DFT results

B20 NiSi [P213], dilute Sn solute | r2SCAN | ΔH_sol(Sn on Si site): 1.57 eV | Si-site substitutional solution enthalpy of Sn at solute saturation: 1.57 eV | volume change per Sn atom substituting for Si: 10.4 Å^3